We ran PET-OMAD-S (machine-learned potential) on the (001) surface of rock-salt YSe (space group Fm-3m) (8.5 Å film) and found that its specific surface energy is 0.5 J m-2.